Calculated properties

formula; symmetry; system; functional; E_f [eV atom⁻¹]
CaY2H6; Immm; -; r²SCAN; -0.74
Nb5Ru4B; P-1; -; r²SCAN; -0.37
Ag3GaSnO5; P-1; -; r²SCAN+rVV10; -1.19
LaBiRuO5; P-1; no spin; r²SCAN+rVV10; -2.06